First-principles data

At the rev-vdW-DF2 level, surface decomposition of SiH$_{3}$N(CH$_{3}$)$_{2}$* to SiH$_{2}$N(CH$_{3}$)$_{2}$* + H* on the Si termination of TiSi$_{2}$(111) in the C54 phase (remark: this method missed its lab check) shows a forward activation barrier from the adsorbed reactant of 0.02 eV and an E$_{TS}$ relative to the gas-phase reactant of -1.01 eV.
According to PBE0-D3(BJ)//ωB97X-D3(BJ), the gas-phase dissociative electron attachment e⁻ + AlH2(iBu) → AlH2⁻ + iBu (remark: not checked against measurements) has a thermochemical reaction threshold ΔE(0 K) of 2.15 eV.
According to binary-encounter-Bethe (BEB) theory on Hartree-Fock orbitals with an ωB97M-V threshold, gaseous c-C4F8O (name: octafluorotetrahydrofuran) (remark: its ionization threshold is unsure) has a maximum total electron ionization cross section σ$_{max}$ of 13.1 Å².
According to r2SCAN with HSE06 band edges, Ta incorporated on the Al sublattice in corundum (aluminum(III) oxide) (remark: such peaks were too low in GaN) has a PL band maximum ħω_max for radiative capture of a VBM hole in charge state +1 of 3.42 eV.
According to r2SCAN on r2SCAN+rVV10 geometries, a Ru atom (bonded to 4 W of the surface) of reacted RuO4 (split into Ru (on W) and 4 × O (on W)) on pristine tungsten (110) substrate (coverage 0.88 per nm²) (remark: other products may be lower) has an initial-state Bader charge of Ru (no core hole) of -0.47 e, a Bader charge of Ru with the core hole (hole charge included) of -0.57 e and a screening electrons gained by the adsorbate with the core hole (Bader count, which overstates charge transfer) of 1.10.
According to rev-vdW-DF2//r2SCAN+rVV10, the reaction HfCp(NMe2)3 → C11H22HfN3* + H* (by C-H scission; HfCp(NMe2)3 = (cyclopentadienyl)tris(dimethylamido)hafnium) on bare Cu(111) (0.88 nm² cell) (remark: r2SCAN+rVV10 missed its lab check on barriers; crowded by its periodic images) has an energy barrier with respect to the adsorbed state of 0.46 eV.
At the r2SCAN + a Boltzmann size-effect model level, Rh$_{3}$Y$_{2}$Ge (R$\bar{3}$m, #166) ((10-11) top surface, current along [01-1-1], single crystal with fully diffuse surfaces) (remark: not checked against measurements; its bulk resistivity comes from a calculation that missed its lab check) shows a film resistivity ρ at t = 5 nm, T = 295 K of 38.8 μΩ cm, a film resistivity ρ at t = 10 nm, T = 295 K of 32.2 μΩ cm and a film resistivity ρ at t = 20 nm, T = 295 K of 28.8 μΩ cm.
According to scalar-relativistic ωB97M-V, an isolated pair of neutral Kr and Ag atoms (lowest electronic state found, relative to the separate atoms) (remark: not checked against measurements) has a pair potential V(r) at r = 1.3 Å of 52.93 eV, a pair potential V(r) at r = 1.4 Å of 35.21 eV, a pair potential V(r) at r = 1.5 Å of 23.52 eV, a pair potential V(r) at r = 1.6 Å of 15.73 eV, a pair potential V(r) at r = 1.8 Å of 7.060 eV and a pair potential V(r) at r = 2 Å of 3.205 eV.
At the rev-vdW-DF2//r2SCAN+rVV10 level, a neutral Al atom on Ga's site in clean GaN(11-20) (1.14 nm² cell) (remark: r2SCAN+rVV10 missed its lab check) shows a segregation energy from the fifth atomic layer to the top atomic layer (negative if favourable) of 0.34 eV, a segregation energy from the fifth atomic layer to the second atomic layer (negative if favourable) of -0.03 eV, a segregation energy E$_{seg}$ in the third atomic layer relative to the fifth (negative if favourable) of 0.03 eV and a segregation energy from the fifth atomic layer to the fourth atomic layer (negative if favourable) of -0.01 eV.
According to r2SCAN+rVV10//rev-vdW-DF2, Si$_{2}$H$_{6}$_ad on the Si termination of tetragonal MoSi$_{2}$(112) already bearing O adatoms at an areal density of 12.1 nm⁻² (1.24 nm² cell) (remark: the same calculation in rev-vdW-DF2 missed its lab check on clean surfaces; the surface itself rearranges; the layer has a lower arrangement that the search missed; may include a further rebuilding of the surface; it binds differently on the clean surface) has a weakening of adsorption relative to the clean surface (positive if weaker) of -0.24 eV.
According to CCSD(T)//PBE0-D3(BJ), the gas-phase reaction Sn(tBu)(NMe2)3 → Sn(NMe2)3 + tBu has a BDE at 298 K of 229.5 kJ/mol.
At the rev-vdW-DF2//r2SCAN+rVV10 level, iPrOH adsorbed on bare Cu2O(111) (coverage 0.81 per nm², intact) shows an adsorption energy (negative if bound) of -1.23 eV.
At the r2SCAN-D4//ωB97X-D3(BJ) level, the gas-phase dissociative ionization e⁻ + SnH3(OiPr) → SnH3⁺ + OiPr + 2 e⁻ (remark: not checked against measurements) shows a thermochemical reaction threshold ΔE(0 K) of 10.85 eV.
At the r2SCAN+rVV10 level, CH$_{2}$ adsorbed on the α-cristobalite SiO$_{2}$ (101) surface (4.9 single silanols nm⁻²) (coverage 0.61 per nm², intact) (remark: at best metastable, as a reacted form is lower in r2SCAN+rVV10) shows a length of the shortest adsorbate-to-surface C-Si bond of 2.01 angstrom, a length of the shortest adsorbate-to-surface C-O bond of 1.58 angstrom and a largest change in d(C–H) from the free to the adsorbed molecule of 0.012 angstrom.
According to ωB97M-V//ωB97X-D3(BJ), gaseous CHFBr⁻ (anion of: bromofluoromethyl radical) has a ground-state 2S + 1 value of 1.
According to HSE, As on Ga's site in zinc-blende GaAs (F-43m) (charge +1, spin 1/2, about Td symmetry) has a total arsenic spin population of 0.86 electrons and a total gallium spin population of 0.14 electrons.
At the transition-state theory on ωB97M-V//r2SCAN+rVV10 level, the reaction Ru(tmm)(CO)3 → Ru(tmm)(CO)2* + CO (Ru(tmm)(CO)3 = tricarbonyl(trimethylenemethane)ruthenium) at a full inhibitor layer of 3-hexyne (bound by hexyne + H* → C6H11*; 2.5 per nm²) on amorphous HfO$_{2}$ surface with an OH density of 6.7 nm⁻² (1.19 nm² cell, gas at 10 Pa) (remark: not checked against measurements; a higher saddle may lie on the way; from a constrained structure, not a true saddle; one patch of a glass that a learned potential made; with estimated vibrations) shows a log10 of the first-order rate constant for reaction of the adsorbed species, in s⁻¹, at 250 °C of -20.7.
According to PBEsol ΔSCF on r2SCAN+rVV10 geometries, a surface O atom (bonded to Ir, and to C of the adsorbate; 0.8 Å above the adsorbate-free surface's top heavy atom) beside reacted EtCOOH (split into C3H5O (on Ir and O) and OH (on Ir)) on Ir(111) slab with a p(2×2) array of O adatoms in threefold fcc positions (¼ monolayer) (coverage 0.98 per nm²) (remark: its lab check passed, but had no case like this; other products may be lower) has an O 1s binding energy (referenced to the Fermi level, calibrated to one measured line) of 531.20 eV.
According to r²SCAN, molybdenum (Im$\bar{3}$m, #229) (in uniaxial strain normal to (100), lateral lattice held) (remark: past the first instability in r2SCAN) has an elastic strain energy per atom under a tensile strain of 30% of 1073.5 meV atom⁻¹ and an elastic strain energy per atom under a tensile strain of 33% of 1210.7 meV atom⁻¹.
At the r2SCAN+rVV10 level, B incorporated on the Sn sublattice in romarchite (tin(II) oxide) shows a nearest-neighbour B–O distance, charge state +1 of 1.38 angstrom and a Δr(B) from the lattice site, q = +1 of 1.27 angstrom.
According to optB88-vdW//rev-vdW-DF2, the Al(CH$_{3}$)$_{2}$ + RhF$_{6}$ → Al(CH$_{3}$)$_{2}$F + RhF$_{5}$ reaction with all species adsorbed on Al/Rh-terminated RhAl(110) (remark: the same calculation in rev-vdW-DF2 missed its lab check; only an estimate, as no saddle converged; the top lies below the separated reactants or products) has an activation barrier with respect to the separately adsorbed reactants of -1.71 eV.
According to ωB97M-V//ωB97X-D3(BJ), the gas-phase dissociation Si(NHMe)⁻ → Si⁻ + NHMe (remark: not checked against measurements; a ground state's spin is unsure; the ion is at best metastable) has a ΔE of dissociation at 0 K of 2.87 eV.
At the binary-encounter-Bethe (BEB) theory on Hartree-Fock orbitals with an ωB97M-V threshold level, gaseous MoCpMe(CO) (name: carbonyl(cyclopentadienyl)(methyl)molybdenum) (remark: not checked against measurements; Hartree-Fock's electronic state may differ from DFT's; a ground state's spin is unsure) shows a ⟨σ$_{ion}$ v⟩ for Maxwellian electrons at kT_e = 2 eV of 9.6e-16 m³/s, a ⟨σ$_{ion}$ v⟩ for Maxwellian electrons at kT_e = 3 eV of 5.9e-15 m³/s, a ⟨σ$_{ion}$ v⟩ for Maxwellian electrons at kT_e = 5 eV of 3.2e-14 m³/s and a ⟨σ$_{ion}$ v⟩ for Maxwellian electrons at kT_e = 10 eV of 1.5e-13 m³/s.
At the harmonic transition-state theory on r2SCAN+rVV10//rev-vdW-DF2 level, CHCHCCHC* dissociation into CHCCHC* and CH* on Co(0001) (remark: the same calculation in rev-vdW-DF2 missed its lab check on barriers; its magnetic state may differ from rev-vdW-DF2's) shows a 200 °C forward rate constant, log10(k/s⁻¹) of -0.5, a 300 °C forward rate constant, log10(k/s⁻¹) of 1.9, a 400 °C forward rate constant, log10(k/s⁻¹) of 3.6 and a log10 of the reverse rate constant in s⁻¹ at 300 °C, per site at unit coverages of 4.1.